r²SCAN run on zincblende cadmium telluride, P_{Te}–P_{Te}, C1-symmetric defect with net charge +2 finished: phosphorus–phosphorus bond distance in the defect centre (cell of 64 sites, Brillouin zone sampled at one point) = 2.209 Å, total spin moment m_spin = 0 μ_B